Calculated properties

Hf<sub>2</sub>ZrS<sub>3</sub>Se<sub>3</sub> [Cm] was studied in HSE06+D3, where its average distance between Hf and its 6 nearest neighbours equals 2.589 Å and its average distance between Zr and its 6 nearest neighbours equals 2.634 Å.
Substitutional Sn on the Ga site in Ba<sub>2</sub>Mg<sub>6</sub>Ga<sub>3</sub> [P31m] (1/9 substitution) was studied in r²SCAN, where its substitution energy E<sub>sub</sub> equals -0.76 eV.
Within r²SCAN, a slab model of the (110) surface of Sc<sub>2</sub>PtSn (about 9 Å thick, orientation given in the ordered crystal's axes, with zirconium in place of the outermost scandium) is found to have a density of states within about 0.2 eV of the Fermi energy of 0.823 states/eV per atom.
A two-dimensional structure of TaSe<sub>3</sub> [P2<sub>1</sub>/m] (2-layer-thick film) was studied in r2SCAN+D3(BJ), where its density of states within about 0.2 eV of the Fermi energy equals 0.131 states/eV per atom.
Within r2SCAN+rVV10+SOC, a Hf<sub>6</sub>CN<sub>5</sub>(010) slab [Cmmm] (6.8 Å thin film) (remark: doubtful: it includes the strain energy of another functional's geometry) is found to have a surface energy per unit area of 1.81 J m-2.
The (001) surface of Ni8Al [I4/mmm] (7.0 Å film) was studied in PET-OMat-S (machine-learned potential), where its surface energy per unit area equals 2.38 J m-2.
Bi substituting for Te in InGa3TeSe3 [P3m1] (1 in 4) was studied in r2SCAN+D3(BJ), where its substitution energy E<sub>sub</sub> equals 1.51 eV.
Within LDA, a neutral Te-on-Se antisite defect (site 3 of 3) in a sheet of Pt<sub>2</sub>Se<sub>3</sub>Te (pure-element reservoirs, 24-atom supercell) (remark: doubtful: it includes the strain energy of another functional's geometry) is found to have an E<sub>f</sub> of 0.09 eV.
HfFe<sub>4</sub>Ge<sub>6</sub> [I-42m] was studied in LDA, where its calculated largest gap near E<sub>F</sub> equals 0.297 eV and its calculated energy gap between occupied and unoccupied states equals 0.297 eV.
Within evGW0@r2SCAN, Ti<sub>4</sub>Ni<sub>3</sub>PtGe<sub>4</sub> [P-43m] is found to have a calculated band gap E<sub>g</sub> of 0.82 eV.
A neutral O vacancy defect (site 2 of 3) in Lu<sub>2</sub>Ge<sub>2</sub>O<sub>7</sub> [C2/m] (pure-element reservoirs, 33-atom supercell) was studied in PBEsol, where its E<sub>f</sub> equals 4.18 eV.
tetragonal SiS<sub>2</sub> [I-42d] was studied in CAM-B3LYP, where its calculated largest gap near E<sub>F</sub> equals 7.305 eV and its calculated energy gap between occupied and unoccupied states equals 7.305 eV.
Within WC, substitutional Cr on the Fe site in PdFeCl<sub>4</sub> [I-4] (1/4 substitution) (remark: doubtful: the moment doesn't fit the electron count, so bands are partly filled on this k-mesh) is found to have a total spin magnetic moment of the cell of 14.36 μ_B and a largest atomic spin magnetic moment of 3.411 μ_B.
Within PBEsol, a neutral native Tl interstitial in AgTlSnF<sub>6</sub> [P312] (27-atom host supercell) is found to have a total spin magnetic moment of the cell of 0.998 μ_B and a largest atomic spin magnetic moment of 0.179 μ_B.
Within HSE12s, substitutional Sb on the Pt site in alpha-Pt<sub>2</sub>Si (with 6.25% antimony) is found to have a density of states within about 0.4 eV of the Fermi energy of 0.281 states/eV per atom.
Within SCAN+rVV10, CaNiGe [P4/nmm] is found to have a density of states within about 0.2 eV of the Fermi energy of 0.687 states/eV per atom.
tolovkite (IrSbS) was studied in HSE06, where its calculated largest gap near E<sub>F</sub> equals 2.201 eV and its calculated energy gap between occupied and unoccupied states equals 2.201 eV.
The (100) surface of Na4InBr5 [I4/m] (19.2 Å film) was studied in PET-MAD-S 1.6+D3(BJ) (machine-learned potential), where its surface energy per unit area equals 0.26 J m-2.
Within HSE06+D3(BJ), Ta5CdSe12 [P3] (close pair) is found to have a density of states within about 0.4 eV of the Fermi energy of 0.522 states/eV per atom.
A neutral S vacancy defect (site 2 of 5) in Hg<sub>2</sub>Zn<sub>6</sub>S<sub>5</sub>Se<sub>3</sub> [R3m] (pure-element reservoirs, 48-atom supercell) was studied in r²SCAN, where its E<sub>f</sub> equals 2.34 eV.
A neutral H interstitial in Pt<sub>2</sub>NiCuAl<sub>2</sub> [R3m] (24-atom host supercell) was studied in r²SCAN, where its density of states within about 0.4 eV of the Fermi energy equals 0.487 states/eV per atom.
The (11-20) surface of YGaSe2 [R-3m] (4.0 Å film) was studied in WC, where its calculated minimum direct band gap equals 1.917 eV.
Within r2SCAN+D3(BJ)-ATM, substitutional Rh on the Pt site in PtAgO<sub>2</sub> [C2/m] (1/6 substitution) is found to have a calculated largest gap near E<sub>F</sub> of 0.250 eV and a calculated energy gap between occupied and unoccupied states of 0.000 eV.
a PdAu(100) slab [Pmma] (9.3 Å thin film) was studied in r²SCAN, where its mean distance to the closest neighbouring atom equals 2.801 Å, its height difference between the highest and lowest nuclei in the film equals 7.096 Å and its shortest interatomic distance equals 2.799 Å.
The (101) surface of α-cristobalite GeO2 [P41212] (12.3 Å film) was studied in optB86b-vdW (remark: doubtful: it includes the strain energy of another functional's geometry), where its surface energy per unit area equals 0.54 J m-2.
a RbSr<sub>2</sub>TaO<sub>5</sub>(010) slab [Immm] (12.5 Å thin film) was studied in r2SCAN+D3(BJ)-ATM, where its ionization potential equals 5.05 eV.
Within r²SCAN, Ta3V2Mo3 [Immm] is found to have an enthalpy of formation of -0.14 eV per atom.
Hf3Rh2PdGaAl2 [Amm2] was studied in PBEsol, where its incompressibility equals 164 GPa.
Within HSE06, Zr3CoNi2Al3 [P-62m] is found to have an enthalpy of formation of -0.58 eV per atom.
Within r²SCAN, a neutral He interstitial in Rb<sub>2</sub>NbCl<sub>6</sub> [Fm-3m] (36-atom host supercell) is found to have a density of states within about 0.4 eV of the Fermi energy of 0.785 states/eV per atom.
Within HSE06, a Rh<sub>2</sub>CoAl(11-20) slab [P3m1] (5.4 Å thin film) is found to have a density of states within about 0.2 eV of the Fermi energy of 0.335 states/eV per atom, a degree of spin polarisation around E<sub>F</sub> of -25.14 % and a largest atomic spin magnetic moment of 2.177 μ_B.
Pt<sub>2</sub>Al<sub>3</sub> [P-3m1] was studied in LDA, where its density of states within about 0.4 eV of the Fermi energy equals 0.193 states/eV per atom.